Sm(NO3)3·6H2O (P-1): theory against experiment

Formation energy: experiment: -3065 kJ/mol for Sm(NO3)3(H2O)6, or -1.0247 eV/atom (formation enthalpy, hexahydrate) | calculated: r²SCAN+rVV10 -1.099 eV/atom
Density: experiment: 2.375 g/cm³; 2.38 g/cm³ | calculated: r²SCAN+rVV10 2.52 g/cm³